Calculated properties

According to r²SCAN, In₄HgAs₄S (R3m) has a volume of 28.1 Å³ per atom. According to optB88-vdW, Li2TeIBr5 (Cm) (+2% uniaxial strain along [100]) has a volume of 29.6 Å³ per atom. At the SevenNet-0 (machine-learned potential) level, CdLi₂I₄ (P-42m) ((001) in-plane biaxial strain of +1.2%) shows a volume of 39.1 Å³ per atom. According to Hartree-Fock, AlScCu₂Se₄ (I-42m) ((001) in-plane biaxial strain of +1%) has a volume of 26.5 Å³ per atom.